Relaxed structures from a DFT study of an extra F atom in amorphous Ir45Ta55

They can include metastable forms, forms that only their symmetry keeps from distorting, and reference structures, such as a clean host or a free molecule. Many lattices were held, and may come from another functional. Learned potentials proposed many of the starting structures, and made any amorphous part.

A cell of the glass with one added F atom (1 F, 45 Ir and 55 Ta atoms), relaxed in r2SCAN:
101
Lattice="11.7076 0.1298 0.325 0.1276 11.9783 -0.3581 0.3286 -0.3598 11.9622" pbc="T T T"
Ir 8.875 11.991 -0.072
Ta 2.455 4.689 -0.042
Ta 10.771 9.696 0.011
Ta 1.435 1.609 0.371
Ta 4.176 6.929 0.591
Ir 3.865 9.67 0.596
Ta 10.197 2.472 0.723
Ta 6.26 11.302 0.717
Ta 11.542 6.566 0.805
Ta 8.816 7.49 0.77
Ir 4.996 3.709 1.137
Ir 11.431 11.86 1.168
Ir 9.446 5.008 1.501
Ir 0.397 3.882 1.575
Ta 1.433 9.129 1.671
Ta 4.327 1.273 1.771
Ta 7.252 2.21 1.786
Ta 6.136 8.49 1.789
Ta 6.823 5.509 1.897
Ir 1.906 6.416 1.904
Ir 2.175 11.818 2.104
Ir 10.48 8.632 2.405
Ta 8.449 10.203 2.448
Ir 4.3 5.561 2.869
Ta 9.288 0.776 3.034
Ta 0.303 1.594 3.043
Ta 2.588 3.631 3.018
Ir 3.731 8.156 3.117
Ta 4.31 10.645 3.052
Ta 9.854 3.428 3.487
Ir 7.87 7.664 3.5
Ta 10.288 6.289 3.745
Ta 5.681 3.449 3.823
Ta 11.27 10.935 3.817
Ir 0.622 7.874 3.898
Ta 6.313 0.43 4.008
Ir 3.661 1.63 4.249
Ir 2.05 10.03 4.337
Ir 7.899 5.05 4.364
Ir 0.336 3.898 4.568
Ta 2.372 6.157 4.68
Ta 5.662 6.629 4.667
Ir 7.942 2.328 4.812
Ta 6.747 9.541 4.95
Ir 9.784 8.842 5.087
Ir 8.714 11.51 5.054
Ta 1.578 0.471 5.357
Ir 4.585 11.314 5.455
Ta 10.531 1.425 5.814
Ta 4.042 8.74 5.833
Ta 3.541 3.996 5.889
Ta 11.516 6.368 6.138
Ir 5.535 1.974 6.192
Ta 9.591 4.163 6.334
Ta 8.429 6.761 6.444
Ir 1.521 8.291 6.372
Ta 6.504 4.393 6.607
Ta 11.473 10.532 6.612
Ta 0.861 3.444 7.041
Ir 4.429 6.213 6.989
Ir 2.39 10.768 7.028
Ir 6.769 11.567 7.094
Ir 3.099 1.649 7.164
Ta 8.652 9.69 7.247
Ta 7.958 1.915 7.348
Ir 6.262 8.582 7.505
Ir 0.454 0.835 7.771
Ta 1.915 6.126 7.803
Ir 10.621 8.195 7.768
Ir 9.554 0.105 8.273
Ta 4.658 10.53 8.292
Ir 10.683 5.493 8.409
Ir 10.293 2.773 8.52
Ir 3.358 8.342 8.559
F 5.231 3.444 8.758
Ir 6.425 6.23 8.763
Ta 5.385 1.334 8.879
Ta 8.145 4.431 8.933
Ta 0.918 9.346 8.851
Ta 3.095 3.62 8.969
Ta 2.455 0.467 9.469
Ta 8.581 7.506 9.477
Ir 9.843 9.931 9.695
Ta 7.306 10.911 9.66
Ir 3.88 6.029 9.805
Ir 1.132 5.139 10.092
Ta 0.505 2.593 10.207
Ir 11.146 7.394 10.325
Ta 8.742 1.653 10.384
Ta 5.506 8.571 10.441
Ta 11.331 0.014 10.618
Ta 5.634 4.275 10.674
Ir 4.668 11.376 10.73
Ta 10.145 4.714 10.819
Ta 2.084 7.65 10.884
Ir 3.845 2.11 11.099
Ta 2.142 10.445 11.223
Ir 6.417 1.272 11.406
Ir 6.964 6.479 11.458
Ir 8.105 9.134 11.588
Ir 7.915 3.66 11.745

A cell of the glass after its guest was taken out (45 Ir and 55 Ta atoms), relaxed in r2SCAN:
100
Lattice="11.7076 0.1298 0.325 0.1276 11.9783 -0.3581 0.3286 -0.3598 11.9622" pbc="T T T"
Ir 8.861 11.982 -0.065
Ta 10.769 9.679 0.01
Ta 1.424 1.615 0.383
Ta 4.23 6.849 0.545
Ir 3.865 9.654 0.584
Ta 10.192 2.466 0.723
Ta 6.248 11.291 0.744
Ta 11.566 6.574 0.789
Ta 8.802 7.477 0.782
Ir 5.041 3.736 1.081
Ir 11.418 11.849 1.176
Ir 9.498 5.005 1.45
Ir 0.411 3.889 1.559
Ta 1.429 9.13 1.669
Ta 4.312 1.309 1.761
Ta 7.237 2.21 1.803
Ta 6.121 8.446 1.771
Ir 1.932 6.43 1.867
Ta 6.896 5.467 1.972
Ir 2.171 11.835 2.108
Ir 10.473 8.635 2.398
Ta 8.437 10.205 2.452
Ir 4.31 5.555 2.842
Ta 9.277 0.792 3.047
Ta 0.276 1.607 3.047
Ta 2.586 3.63 3.009
Ta 4.301 10.651 3.039
Ir 3.75 8.155 3.092
Ta 9.807 3.459 3.478
Ir 7.857 7.658 3.519
Ta 5.654 3.446 3.837
Ta 10.231 6.299 3.755
Ta 11.268 10.939 3.83
Ir 0.612 7.869 3.888
Ta 6.3 0.446 4.021
Ir 3.659 1.627 4.269
Ir 2.053 10.024 4.324
Ir 7.822 5.076 4.513
Ir 0.315 3.892 4.563
Ta 5.627 6.651 4.649
Ta 2.375 6.172 4.654
Ir 7.928 2.337 4.848
Ta 6.752 9.561 4.96
Ir 9.774 8.867 5.083
Ir 8.714 11.524 5.057
Ta 1.565 0.468 5.36
Ir 4.595 11.315 5.45
Ta 10.513 1.439 5.82
Ta 4.05 8.754 5.837
Ta 3.47 3.995 5.884
Ta 11.524 6.367 6.123
Ir 5.502 2.002 6.231
Ta 9.569 4.169 6.345
Ir 1.528 8.297 6.368
Ta 8.451 6.789 6.477
Ta 11.48 10.536 6.626
Ta 6.388 4.362 6.698
Ta 0.847 3.46 7.041
Ir 4.435 6.241 6.968
Ir 2.402 10.771 7.03
Ir 6.778 11.585 7.101
Ir 3.085 1.644 7.198
Ta 8.657 9.708 7.255
Ta 7.927 1.928 7.387
Ir 6.279 8.604 7.529
Ir 0.45 0.836 7.779
Ta 1.917 6.144 7.806
Ir 10.624 8.195 7.76
Ir 9.556 0.12 8.286
Ta 4.684 10.578 8.293
Ir 10.702 5.491 8.394
Ir 10.286 2.774 8.521
Ir 3.395 8.346 8.57
Ir 6.434 6.234 8.742
Ta 5.373 1.491 8.904
Ta 3.218 3.594 8.906
Ta 8.138 4.444 8.928
Ta 0.936 9.332 8.856
Ta 2.439 0.453 9.494
Ta 8.579 7.512 9.495
Ir 9.846 9.929 9.697
Ta 7.311 10.938 9.666
Ir 3.945 5.969 9.771
Ir 1.151 5.122 10.067
Ta 0.506 2.586 10.206
Ir 11.159 7.386 10.318
Ta 8.751 1.661 10.388
Ta 5.513 8.574 10.445
Ta 5.665 4.047 10.451
Ta 11.328 0.002 10.628
Ir 4.661 11.374 10.731
Ta 10.149 4.724 10.801
Ta 2.129 7.627 10.87
Ir 3.84 2.082 11.125
Ta 2.138 10.428 11.229
Ir 6.424 1.282 11.42
Ir 6.991 6.412 11.431
Ir 8.086 9.124 11.587
Ir 7.909 3.65 11.764
Ta 2.805 4.317 11.876

A cell of the glass with one added F atom (1 F, 45 Ir and 55 Ta atoms), relaxed in r2SCAN:
101
Lattice="11.7852 0.1401 -0.0388 0.136 12.0174 -0.0466 -0.0385 -0.0461 11.847" pbc="T T T"
Ta 4.843 1.864 0.098
Ta 6.936 6.538 0.097
Ir 2.353 10.104 0.131
Ta 11.482 11.262 0.066
Ta 9.249 1.507 0.258
Ta 11.367 6.087 0.297
Ta 0.245 3.149 0.568
Ta 8.774 4.154 0.714
Ta 4.816 9.062 0.844
Ir 2.017 5.105 0.932
Ta 2.138 0.584 1.037
Ta 6.952 11.438 1.139
Ir 4.344 6.565 1.17
Ir 7.82 8.888 1.311
Ta 1.885 7.864 1.592
Ir 7.067 2.021 1.831
Ta 5.612 4.28 1.895
Ta 10.78 8.826 1.98
Ir 11.357 1.254 2.051
Ir 3.31 2.899 2.166
Ir 4.629 0.417 2.401
Ir 10.38 3.788 2.549
Ta 9.28 6.531 2.503
Ir 0.616 10.634 2.547
Ta 9.543 11.475 2.542
Ir 0.294 5.994 2.945
Ta 6.382 7.101 2.872
Ta 3.156 10.384 2.971
Ir 5.816 9.884 3.154
Ir 7.832 4.562 3.297
Ta 1.018 3.503 3.368
Ta 3.032 5.596 3.36
Ir 3.897 8.021 3.567
Ir 6.943 0.107 3.825
Ta 2.418 1.07 3.907
Ta 8.727 2.056 3.945
Ta 8.384 9.194 3.851
Ta 5.412 2.381 4.166
Ta 1.457 8.154 4.287
Ir 10.637 7.588 4.498
Ir 5.49 5.062 4.591
Ta 11.385 1.02 4.697
Ta 11.009 10.189 4.652
Ir 3.179 3.657 5.136
Ir 4.692 11.744 5.06
Ta 10.321 4.503 5.151
Ir 1.632 10.997 5.179
Ta 8.204 6.667 5.267
Ir 5.882 7.949 5.319
Ir 9.07 11.76 5.486
Ta 1.015 5.482 5.764
Ir 0.845 2.684 5.897
Ta 7.567 3.779 5.893
Ta 6.736 10.271 5.939
Ta 3.752 9.538 6.037
Ta 3.647 6.434 6.063
Ta 6.684 1.202 6.427
Ir 9.317 9.094 6.481
Ta 3.251 1.253 6.753
Ta 9.713 2.005 6.86
Ir 10.507 6.616 6.892
Ta 0.372 8.599 6.917
Ir 6.437 5.982 7.022
Ta 4.948 3.666 7.069
Ir 11.16 11.298 7.21
Ir 2.275 10.992 7.708
Ir 11.593 4.24 7.788
Ir 8.9 4.621 7.89
Ta 5.318 8.118 8
Ta 0.474 1.168 8.114
Ir 2.512 7.989 8.082
Ta 8.44 11.317 8.072
Ta 5.292 11.45 8.207
Ta 2.327 3.461 8.347
Ta 8.595 7.306 8.38
F 7.201 8.898 8.56
Ir 3.762 5.626 8.652
Ta 7.703 2.426 8.84
Ir 4.999 1.959 9.042
Ir 10.145 9.465 9.143
Ta 11.518 6.849 9.196
Ta 6.409 5.172 9.345
Ir 9.722 0.875 9.531
Ta 0.774 10.071 9.479
Ta 3.683 9.659 9.709
Ta 2.774 0.555 9.801
Ta 10.449 3.529 9.995
Ir 1.213 4.882 10.182
Ir 6.994 0.342 10.346
Ir 8.909 5.671 10.44
Ir 5.054 7.339 10.451
Ta 6.653 9.588 10.488
Ir 0.294 1.145 10.738
Ta 2.363 7.18 10.745
Ta 4.172 4.699 11.099
Ir 2.54 2.718 11.16
Ir 6.669 3.356 11.152
Ta 9.367 8.064 11.245
Ir 0.118 8.373 11.336
Ir 4.764 11.343 11.383
Ir 8.998 10.752 11.495

A cell of the glass with one added F atom (1 F, 45 Ir and 55 Ta atoms), relaxed in r2SCAN:
101
Lattice="11.7852 0.1401 -0.0388 0.136 12.0174 -0.0466 -0.0385 -0.0461 11.847" pbc="T T T"
Ta 4.78 1.872 0.037
Ir 2.409 10.069 0.094
Ta 9.199 1.371 0.198
Ta 6.834 6.422 0.211
Ta 11.517 11.121 0.31
Ta 11.3 6.023 0.368
Ir 11.151 3.417 0.707
Ta 4.86 9.056 0.817
Ta 8.802 4.132 1.024
Ir 1.878 5.11 0.989
Ta 2.276 0.42 1.145
Ir 4.195 6.604 1.191
Ta 6.949 11.424 1.189
Ir 7.67 8.764 1.326
Ta 1.811 7.96 1.588
Ir 11.577 1.163 2.029
Ir 7.2 2.021 1.965
Ta 5.534 4.182 1.987
Ta 10.716 8.84 2.016
Ir 3.263 2.957 2.1
Ir 4.648 0.494 2.425
Ta 9.226 6.6 2.606
Ta 9.608 11.663 2.637
Ir 0.659 10.524 2.717
Ir 0.24 6.156 2.94
Ta 6.273 7.069 2.926
Ta 0.726 3.551 3.118
Ta 3.183 10.412 3.094
Ir 5.767 9.875 3.179
Ir 7.755 4.69 3.322
Ta 2.946 5.587 3.349
F 10.364 3.315 3.483
Ir 3.815 8.009 3.615
Ta 8.349 9.259 3.833
Ir 7.078 12.081 3.862
Ta 2.426 1.219 3.981
Ta 8.641 2.066 4.128
Ta 5.45 2.388 4.241
Ta 1.428 8.282 4.385
Ir 5.386 5.108 4.642
Ir 10.596 7.675 4.592
Ta 11.416 0.88 4.747
Ta 10.966 10.203 4.78
Ir 3.107 3.636 5.019
Ir 4.623 11.737 5.104
Ta 10.138 4.53 5.214
Ir 1.712 11.083 5.289
Ta 8.121 6.719 5.392
Ir 5.785 7.943 5.35
Ta 0.779 5.681 5.553
Ir 9.053 11.809 5.606
Ir 0.657 2.761 5.716
Ta 6.702 10.264 5.947
Ta 7.502 3.81 5.958
Ta 3.548 6.41 6.127
Ta 3.706 9.493 6.229
Ta 6.637 1.216 6.523
Ir 9.16 9.092 6.552
Ta 3.251 1.248 6.832
Ir 10.412 6.672 6.948
Ta 9.709 2.045 6.994
Ta 4.891 3.617 7.066
Ir 6.313 5.939 7.083
Ta 0.2 8.638 7.104
Ir 11.209 11.442 7.299
Ta 2.127 4.093 7.493
Ir 11.386 4.259 7.709
Ir 8.773 4.741 7.939
Ir 2.263 11.052 7.858
Ir 2.435 7.961 8.006
Ta 5.671 8.336 8.021
Ta 8.376 11.145 8.161
Ta 5.305 11.225 8.237
Ta 0.526 1.383 8.297
Ta 8.303 7.489 8.6
Ir 3.848 5.666 8.708
Ir 5.421 1.658 8.934
Ta 7.815 2.539 9.084
Ir 10.09 9.403 9.174
Ir 9.725 0.889 9.445
Ir 3.299 2.927 9.432
Ta 11.133 6.573 9.356
Ta 6.359 5.171 9.453
Ta 0.62 10.359 9.614
Ta 3.638 9.496 9.679
Ir 1.327 4.848 9.949
Ta 2.721 0.443 10.027
Ta 10.604 3.546 10.042
Ta 6.843 9.496 10.382
Ir 7.139 0.22 10.452
Ir 5.076 7.381 10.475
Ir 8.829 5.527 10.569
Ta 2.314 7.084 10.749
Ir 0.165 1.035 10.939
Ir 0.136 8.352 11.235
Ir 6.741 3.383 11.333
Ta 4.101 4.69 11.251
Ta 9.305 7.982 11.346
Ir 4.855 11.309 11.274
Ta 1.835 2.801 11.575
Ir 9.06 10.649 11.762

A cell of the glass with one added F atom (1 F, 45 Ir and 55 Ta atoms), relaxed in r2SCAN:
101
Lattice="11.9287 0.1536 0.0631 0.1543 11.9629 -0.0994 0.0635 -0.0999 11.8183" pbc="T T T"
Ir 10.785 10.311 0.145
Ir 7.088 2.342 0.398
F 3.529 3.313 0.526
Ta 11.628 0.827 0.557
Ir 9.084 6.805 0.817
Ta 4.479 1.311 0.872
Ta 4.853 10.097 0.951
Ta 1.604 2.567 1.073
Ir 1.226 5.309 1.139
Ta 8.191 9.678 1.063
Ir 10.974 3.423 1.218
Ta 3.588 7.325 1.196
Ir 6.343 7.776 1.233
Ir 6.927 11.874 1.61
Ir 1.117 8.008 1.689
Ir 2.606 11.895 1.681
Ta 6.517 4.727 1.971
Ta 8.801 2.156 2.208
Ta 0.518 10.45 2.179
Ta 3.562 4.578 2.3
Ir 9.87 11.713 2.416
Ir 10.348 8.809 2.466
Ir 8.997 4.827 2.767
Ta 11.178 6.328 2.825
Ir 5.679 2.366 2.91
Ir 3.152 9.402 2.9
Ir 0.156 1.244 3.092
Ta 8.154 7.455 3.137
Ir 6.4 9.601 3.415
Ta 0.66 3.833 3.458
Ta 5.114 7.051 3.485
Ta 4.866 11.71 3.471
Ta 3.054 2.117 3.587
Ta 2.205 6.555 3.669
Ir 7.353 0.359 4.212
Ta 0.44 8.53 4.407
Ta 2.212 11.548 4.418
Ta 9.015 10.116 4.486
Ir 7.802 2.981 4.563
Ta 5.044 4.337 4.635
Ir 11.604 11.185 4.71
Ir 7.266 5.649 4.802
Ta 9.866 1.322 4.989
Ta 9.744 4.566 5.209
Ir 10.004 7.694 5.153
Ir 2.523 4.537 5.318
Ta 4.034 9.045 5.355
Ta 6.786 8.015 5.633
Ta 5.314 1.698 5.752
Ir 11.716 3.005 5.764
Ta 11.96 5.997 5.782
Ta 6.542 10.935 5.985
Ir 2.527 1.924 6.062
Ir 1.604 9.864 6.298
Ir 2.038 7.163 6.396
Ir 3.908 11.387 6.477
Ta 0.486 0.496 6.928
Ir 7.785 1.423 6.861
Ta 7 4.016 6.897
Ta 4.626 6.505 6.899
Ir 10.037 11.543 6.918
Ir 8.504 9.214 7.092
Ta 11.227 9.223 7.222
Ir 4.362 3.731 7.314
Ta 9.269 6.67 7.463
Ta 1.418 3.724 7.737
Ir 10.834 4.63 7.884
Ta 10.074 2.162 7.955
Ta 5.527 9.363 8.005
Ir 5.658 0.309 8.297
Ir 6.848 7.14 8.34
Ta 2.744 8.703 8.407
Ta 3.212 1.298 8.492
Ir 2.875 5.784 8.732
Ta 0.234 6.751 8.682
Ir 1.785 11.164 8.748
Ta 8.2 11.254 8.669
Ir 8.15 4.557 9.114
Ta 5.519 4.777 9.38
Ta 11.108 11.547 9.377
Ta 7.448 2.16 9.488
Ta 0.564 1.872 9.639
Ta 9.437 8.813 9.797
Ir 0.328 9.024 9.764
Ir 9.985 6.166 10.013
Ir 4.227 10.569 10.001
Ir 4.985 2.26 10.137
Ta 2.791 3.76 10.36
Ta 4.657 7.869 10.36
Ir 6.977 9.249 10.549
Ir 9.942 2.112 10.626
Ta 7.374 6.601 10.828
Ta 6.326 11.744 10.77
Ta 11.901 4.592 10.859
Ta 2.054 6.83 10.858
Ir 2.388 0.703 11.029
Ta 8.995 11.95 11.441
Ta 2.256 9.828 11.482
Ta 8.882 4.207 11.811
Ir 5.172 5.502 11.795
Ta 11.362 7.641 11.778

A cell of the glass with one added F atom (1 F, 45 Ir and 55 Ta atoms), relaxed in r2SCAN:
101
Lattice="11.9287 0.1536 0.0631 0.1543 11.9629 -0.0994 0.0635 -0.0999 11.8183" pbc="T T T"
Ir 8.694 7.919 0.11
Ir 7.425 2.961 0.18
Ir 10.761 10.17 0.283
Ta 4.648 2.454 0.424
Ta 9.35 4.799 0.579
Ta 4.857 10.207 0.77
Ta 11.571 0.726 0.865
Ta 1.708 2.467 0.865
Ir 1.335 5.276 0.984
Ir 6.672 0.3 1.109
Ir 6.128 7.606 1.137
Ta 3.478 7.399 1.213
Ir 1.015 8.005 1.648
Ir 11.223 3.5 1.659
Ta 7.984 10.022 1.715
Ir 2.585 11.833 1.695
Ta 3.556 4.42 1.983
Ta 8.869 2.144 2.243
Ta 6.672 4.538 2.158
Ir 10.258 8.657 2.431
Ta 0.594 10.414 2.368
Ir 10.094 11.732 2.578
Ir 5.779 2.165 2.712
Ta 11.335 6.184 2.725
Ta 8.258 7.056 2.721
Ir 3.162 9.353 2.889
Ta 4.97 11.552 3.072
Ta 3.191 1.886 3.239
Ir 9.227 4.7 3.381
Ta 5.078 6.793 3.441
Ir 6.173 9.282 3.403
Ir 0.346 1.218 3.489
Ta 1.019 3.758 3.611
Ta 2.277 6.398 3.719
Ir 7.503 12.001 3.828
Ta 0.419 8.453 4.39
Ta 9.265 9.98 4.545
Ir 7.6 2.671 4.59
Ta 4.554 4.03 4.573
Ta 2.392 11.448 4.589
Ir 6.883 5.346 4.72
Ir 9.786 7.355 4.916
Ir 11.596 11.087 4.966
Ta 9.813 1.197 5.179
Ta 3.938 8.905 5.314
Ta 5.098 1.317 5.391
Ta 6.908 7.818 5.418
Ta 11.675 5.839 5.704
Ir 11.546 3.088 5.814
Ir 2.219 4.597 5.773
Ta 6.473 10.703 5.845
Ir 2.438 1.873 5.862
Ta 9.093 4.15 6.062
Ta 4.375 6.303 6.283
Ir 1.733 7.212 6.32
Ir 1.686 9.904 6.479
Ir 4.081 11.18 6.71
Ir 8.474 9.252 6.936
Ta 0.575 0.415 7.121
Ir 8.177 1.727 7.117
Ta 6.375 3.591 7.056
Ta 11.232 9.075 7.065
Ir 10.026 11.495 7.33
Ir 6.92 6.059 7.386
Ir 3.941 3.485 7.499
Ta 9.342 6.854 7.537
Ta 5.644 8.736 7.829
Ir 5.763 0.982 7.892
Ta 1.164 3.279 7.904
Ir 10.762 4.659 8.019
Ta 10.382 2.068 8.368
Ir 2.46 5.579 8.365
Ta 2.831 8.431 8.435
Ta 3.329 1.225 8.598
Ta 7.653 11.042 8.611
Ta 12.015 6.885 8.708
Ir 1.991 11.004 8.918
Ta 4.919 5.824 9.039
Ir 7.466 7.678 9.448
Ta 8.503 3.729 9.501
Ir 4.549 10.434 9.579
Ta 11.295 11.445 9.569
Ta 9.698 9.08 9.677
Ir 5.666 3.247 9.755
Ir 0.482 8.861 9.89
F 7.84 0.743 9.999
Ta 0.836 1.515 9.991
Ir 9.635 6.057 10.05
Ta 2.946 3.678 10.345
Ta 5.752 0.567 10.568
Ta 11.925 4.412 10.647
Ta 4.924 8.133 10.644
Ta 2.195 6.634 10.744
Ir 7.137 9.872 10.988
Ir 2.983 0.466 11.122
Ir 10.245 2.222 11.116
Ta 7.124 5.732 11.165
Ta 2.417 9.712 11.398
Ta 9.094 11.926 11.486
Ir 4.719 5.313 11.7
Ta 11.336 7.323 11.667

A cell of the glass after its guest was taken out (45 Ir and 55 Ta atoms), relaxed in r2SCAN:
100
Lattice="11.9287 0.1536 0.0631 0.1543 11.9629 -0.0994 0.0635 -0.0999 11.8183" pbc="T T T"
Ir 8.677 7.85 0.153
Ir 10.636 10.259 0.249
Ta 4.605 2.371 0.37
Ta 9.312 4.75 0.555
Ta 11.547 0.635 0.8
Ta 4.912 10.117 0.82
Ta 1.648 2.456 0.862
Ir 1.31 5.261 0.987
Ir 6.633 0.291 1.111
Ta 3.489 7.356 1.228
Ir 6.144 7.526 1.165
Ir 11.195 3.532 1.678
Ta 8.023 10.06 1.67
Ir 2.598 11.789 1.67
Ir 1.045 7.921 1.836
Ta 3.548 4.378 1.962
Ta 6.623 4.578 2.122
Ta 8.818 2.111 2.214
Ta 0.622 10.356 2.322
Ir 10.275 8.665 2.405
Ir 10.095 11.677 2.604
Ir 5.781 2.203 2.659
Ta 11.282 6.12 2.736
Ta 8.245 7.123 2.797
Ir 3.218 9.332 2.901
Ta 4.998 11.544 3.064
Ta 3.213 1.86 3.216
Ir 9.11 4.676 3.3
Ir 0.375 1.216 3.39
Ir 6.257 9.291 3.429
Ta 5.098 6.812 3.473
Ta 1.076 3.731 3.609
Ta 2.317 6.352 3.775
Ir 7.49 12.005 3.823
Ta 0.309 8.42 4.448
Ta 2.424 11.462 4.546
Ir 7.574 2.695 4.581
Ta 4.559 4.038 4.563
Ta 9.237 10.01 4.609
Ir 6.907 5.374 4.745
Ir 11.7 11.085 4.86
Ir 9.809 7.428 4.967
Ta 9.822 1.234 5.097
Ta 5.127 1.34 5.383
Ta 4.009 8.95 5.353
Ta 6.917 7.856 5.478
Ta 11.684 5.833 5.747
Ir 11.565 3.079 5.783
Ir 2.224 4.6 5.806
Ir 2.467 1.881 5.861
Ta 6.533 10.785 5.914
Ta 9.104 4.134 6.059
Ta 4.371 6.32 6.301
Ir 1.716 7.21 6.327
Ir 1.738 9.896 6.439
Ir 4.094 11.275 6.713
Ta 6.363 3.635 7.035
Ir 10.018 11.501 7.009
Ta 0.593 0.398 7.078
Ir 8.179 1.757 7.106
Ir 8.432 9.261 7.144
Ta 11.285 9.141 7.174
Ir 6.903 6.082 7.409
Ir 3.939 3.491 7.517
Ta 9.349 6.862 7.574
Ta 1.151 3.266 7.906
Ta 5.661 8.767 7.897
Ir 5.809 1.019 7.96
Ir 10.757 4.652 8.001
Ta 10.357 2.027 8.366
Ir 2.435 5.587 8.382
Ta 2.84 8.433 8.445
Ta 3.339 1.23 8.634
Ta 7.97 11.422 8.639
Ta 12 6.911 8.785
Ir 1.966 10.988 8.899
Ta 4.879 5.832 9.053
Ta 8.495 3.664 9.462
Ir 7.453 7.62 9.517
Ta 11.179 11.417 9.465
Ir 4.533 10.459 9.598
Ir 5.613 3.253 9.773
Ta 9.614 9.084 9.777
Ir 0.442 8.903 9.934
Ta 0.792 1.478 9.951
Ir 9.651 6.021 10.087
Ta 2.901 3.687 10.351
Ta 5.942 0.578 10.511
Ta 11.906 4.405 10.654
Ta 4.926 8.132 10.663
Ta 2.161 6.666 10.777
Ir 7.157 9.856 10.943
Ir 2.889 0.504 11.11
Ir 10.274 2.198 11.124
Ta 7.099 5.582 11.119
Ta 8.792 0.06 11.362
Ta 2.458 9.725 11.381
Ir 4.693 5.288 11.691
Ir 7.558 2.67 11.804
Ta 11.327 7.373 11.762

A cell of the glass after its guest was taken out (45 Ir and 55 Ta atoms), relaxed in r2SCAN:
100
Lattice="11.9287 0.1536 0.0631 0.1543 11.9629 -0.0994 0.0635 -0.0999 11.8183" pbc="T T T"
Ir 8.678 7.848 0.166
Ir 10.668 10.248 0.228
Ir 7.431 2.769 0.278
Ta 4.541 2.355 0.386
Ta 9.248 4.762 0.516
Ta 11.536 0.72 0.731
Ta 4.914 10.067 0.846
Ta 1.636 2.482 0.878
Ir 1.301 5.313 1.01
Ir 6.602 0.262 1.131
Ta 3.497 7.348 1.24
Ir 6.169 7.434 1.169
Ir 11.174 3.583 1.627
Ta 8.02 10.04 1.663
Ir 2.614 11.812 1.664
Ir 1.073 7.956 1.884
Ta 3.547 4.378 1.962
Ta 6.581 4.669 2.074
Ta 8.888 2.185 2.294
Ta 0.619 10.398 2.278
Ir 10.287 8.676 2.401
Ir 10.068 11.69 2.526
Ir 5.756 2.234 2.642
Ta 11.281 6.16 2.739
Ta 8.258 7.14 2.825
Ir 3.249 9.344 2.914
Ta 5.013 11.578 3.049
Ir 0.337 1.257 3.274
Ta 3.19 1.886 3.258
Ir 9.175 4.734 3.377
Ir 6.251 9.29 3.4
Ta 5.099 6.822 3.484
Ta 1.05 3.766 3.587
Ta 2.32 6.357 3.781
Ir 7.499 12.006 3.865
Ta 0.285 8.432 4.45
Ta 2.463 11.49 4.527
Ir 7.57 2.714 4.558
Ta 4.623 4.029 4.563
Ta 9.244 10.069 4.601
Ir 6.935 5.396 4.735
Ir 11.746 11.132 4.796
Ta 9.876 1.25 5.04
Ir 9.825 7.479 4.996
Ta 5.154 1.346 5.404
Ta 4.059 8.969 5.369
Ta 6.928 7.885 5.474
Ir 11.588 3.092 5.747
Ir 2.237 4.589 5.787
Ta 11.673 5.852 5.791
Ir 2.511 1.869 5.931
Ta 6.537 10.801 5.958
Ta 9.12 4.119 6.064
Ta 4.38 6.32 6.295
Ir 1.729 7.207 6.306
Ir 1.752 9.888 6.371
Ir 4.07 11.294 6.727
Ta 0.614 0.403 7.05
Ir 8.189 1.717 7.031
Ta 6.361 3.669 6.997
Ir 10.071 11.525 6.974
Ir 8.482 9.278 7.085
Ta 11.335 9.19 7.21
Ir 6.931 6.109 7.376
Ir 3.965 3.529 7.544
Ta 9.37 6.872 7.607
Ta 1.153 3.301 7.887
Ta 5.673 8.764 7.916
Ir 5.807 1.022 7.986
Ir 10.743 4.634 8.039
Ta 10.412 2.062 8.328
Ir 2.454 5.606 8.372
Ta 2.843 8.433 8.413
Ta 3.337 1.24 8.629
Ta 8.03 11.455 8.618
Ta 12.049 6.923 8.767
Ir 1.965 10.982 8.849
Ta 4.914 5.845 9.039
Ta 7.923 2.442 9.544
Ir 7.476 7.59 9.516
Ta 11.189 11.45 9.483
Ir 4.492 10.43 9.625
Ir 5.525 3.277 9.827
Ta 9.577 9.126 9.788
Ta 0.783 1.499 9.94
Ir 0.439 8.918 9.916
Ir 9.787 6.078 10.12
Ta 2.835 3.708 10.372
Ta 5.875 0.481 10.554
Ta 11.936 4.433 10.727
Ta 4.944 8.114 10.683
Ta 2.188 6.682 10.776
Ir 7.161 9.862 10.923
Ta 7.116 5.486 10.968
Ir 2.834 0.491 11.093
Ir 10.164 2.236 11.103
Ta 8.783 0.027 11.404
Ta 2.439 9.731 11.38
Ir 4.729 5.271 11.698
Ta 11.348 7.412 11.757
